Calculations on O diffusion along the coincidence interface of Cu(111) with N-terminated WC-type TaN(0001) (matched at 4:3 surface cells, rotated by 30°, TaN strained by -0.6% and -0.6%) with RPBE (remark: the same calculation in r2SCAN missed its lab check; an idealized interface) yield a segregation energy relative to the most stable site in bulk Cu (negative = favourable) of -0.35 eV. With DFT (PBEsol), we obtain for Mn diffusion in the Σ9 symmetric tilt grain boundary of fcc Cu with (114) boundary plane and [1-10] tilt axis (remark: the same calculation in r2SCAN missed its lab check) a segregation energy relative to the most stable site in bulk Cu (negative = favourable) of -0.19 eV. Calculations on silicon diffusion along the CSL heterointerface of Cu(111) and β-phase Si3N4(0001) (matched at 9:1 surface cells, rotated by 0°, Si3N4 strained by -0.3% and -0.3%) with DFT (PBEsol) (remark: the same calculation in r2SCAN missed its lab check; an idealized interface) yield a segregation energy relative to the most stable site in bulk Cu (negative = favourable) of -0.26 eV.